[DFT (r2SCAN)] Al4Ta2Sc (I4/mmm, no. 139), Hf on the Sc site, substituted fraction x = 1/4: density of states within about 0.4 eV of the Fermi level = 0.393 states/eV per atom
[DFT (r2SCAN)] In8Mg3Sr3 (Immm, no. 71): lattice constant a = 4.888 Å, lattice constant b = 10.85 Å, lattice constant c = 14.48 Å
[hybrid DFT (HSE06)] Sc6O3N2 (C2/m, no. 12): volume = 12.2 Å³ per atom
[optPBE-vdW] Cs3SO4F (P-43m, no. 215), neutral H interstitial, 36-atom supercell, referenced to the pure elements (remark: doubtful: it includes the strain energy of another functional's geometry): defect formation energy = 2.64 eV
[hybrid DFT (HSE06)] AlGaSrSe4 (P4/nbm, no. 125): energy of formation = -1.32 eV per atom
[DFT (r2SCAN)] SnCd5ZnO8 (Immm, no. 71): mean electron mass = 0.19 electron masses
[r²SCAN+SOC] Al2In3N4As(11-20) slab (R3m, no. 160), slab thickness = 5.3 Å: electron affinity = 4.52 eV
[r²SCAN+SOC] La4AsTe3 (R-3m, no. 166), neutral Te vacancy (site 1 of 2), periodic cell with 32 atoms: density of states within about 0.4 eV of the Fermi level = 0.602 states/eV per atom
[WC] MoTa4, (100) thin film, approximately 11 Å thick, {210} in cubic notation, with zirconium replacing the outermost tantalum: work function = 3.05 eV
[DFT (PBEsol)] AlFeMgO4 (Imma, no. 74), neutral Fe antisite on the Mg site, 28-atom supercell, referenced to the pure elements (remark: doubtful): defect formation energy = 3.25 eV
[DFT-LDA] CaAlSiH (P3m1), (11-20) surface, 8.2 Å film (remark: doubtful: it includes the strain energy of another functional's geometry): surface energy = 1.11 J/m²
[MS-PBEl] ReMoSe4 (Pmmn, no. 59), nanosheet, layer count 4: density of states within about 0.2 eV of the Fermi level = 0.460 states/eV per atom
[MS1] ordered Rh3Mg2In0.5Ga0.5 (I4/mmm, no. 139) (remark: doubtful: it includes the strain energy of another functional's geometry): energy of formation = -0.55 eV per atom
[hybrid DFT (HSE06)] WNb6CN6 (Cm, no. 8), O on the N site (site 3 of 6), substituted fraction x = 1/12: substitution energy = -0.91 eV
[MS-PBEl] Au2AgNa3C6 (C2/m, no. 12): energy of formation = 0.25 eV per atom
[hybrid DFT (HSE06)] Ir8BaP4 (P-1, no. 2), S on the P site, substituted fraction x = 1/8: substitution energy = 1.36 eV
[HSE03] HfTiCrN3(11-20) slab (P3m1, no. 156), slab thickness = 9.2 Å (remark: not the ground state): largest spin moment on one atom = 2.607 μB
[r²SCAN+rVV10] CdI2-type HfS2, Cu on the Hf site, substituted fraction x = 1/9: substitution energy = 7.08 eV
[r²SCAN+D3(BJ)] ordered In0.5Ga0.5Se (P-6m2, no. 187), neutral In vacancy (next to 1 In and 3 Se), periodic cell with 48 atoms (remark: doubtful): net spin moment of the cell = 0.333 μB, largest spin moment on one atom = 0.023 μB
[r²SCAN+SOC] AuZr2B2(110) slab (Cmmm, no. 65), slab thickness = 6.1 Å (remark: doubtful: it includes the strain energy of another functional's geometry): surface energy = 2.66 J/m²
[rMS-RPBEl] CuPd2Ta(110) slab (P4/mmm, no. 123), slab thickness = 4.0 Å: work function = 4.35 eV
[DFT (PBEsol)] PtCo2(001) slab (I41/amd, no. 141), slab thickness = 16.4 Å: surface energy = 2.37 J/m²
[DFT-LDA] CaAu2GaGe (P4/nmm), (100) surface, 8.6 Å film (remark: doubtful: it includes the strain energy of another functional's geometry): surface energy = 1.00 J/m²
[hybrid DFT (HSE06)] SnBaO3(010) slab (C2/c, no. 15), slab thickness = 10.4 Å: electron affinity = 2.00 eV [lab value: SnBaO3 (Pm-3m): electron affinity 3.91 eV]